{"compound": "OH/H-terminated Si(100)-(2×1) (one of each per dimer, all OH on the same side of the dimer row)", "system": "gain peak (mostly the wag of CH2 bonded to C and N) in the infrared difference spectrum (after less before, reacting groups only, field normal to the surface, 20 cm-1 line width) of the step O-H* + Hf(NEtMe)4 → O-Hf(NEtMe)3* + HNEtMe, slab model with a cell area of 1.2 nm²", "method": "r²SCAN+rVV10", "remark": "the product may have lower forms", "vibrational frequency in the harmonic approximation [cm^-1]": 1374}
{"compound": "α-cristobalite SiO2(101) slab bearing 4.9 single silanols (≡Si-OH) per square nanometer of surface", "system": "band of the Si-O stretch of OH bonded to Hf and Si (mixed with the C-C stretch of CH3 bonded to C; one mode per cell) at the reacting site after the step O-H* + Hf(OiPr)4 → O-Hf(OiPr)3* + iPrOH, slab model with a cell area of 1.6 nm²", "method": "PBEsol", "remark": "such values missed their lab check in r2SCAN+rVV10; another conformer than in r2SCAN+rVV10; the product may have lower forms", "vibrational frequency in the harmonic approximation [cm^-1]": 858}